Computed values

fourfold vacancy beside Si in polar HfO2 at Δμ(O) = −1.5 eV / VASP (PBEsol, Makov-Payne) / defect relaxation energy for the first captured electron: 1.25 eV / optical trap energy of the first electron: 2.61 eV / U_eff: -0.504 eV